First-principles data

CuAl3As2Se2 (P-4m2) was studied in r²SCAN, where its bulk/shear modulus ratio equals 2.00, its longitudinal sound velocity equals 5.40 km s⁻¹, its shear sound velocity equals 2.96 km s⁻¹, its Debye velocity equals 3.30 km s⁻¹, its Debye temperature θD equals 349 K and its minimum lattice thermal conductivity κ_min equals 0.80 W/(m·K).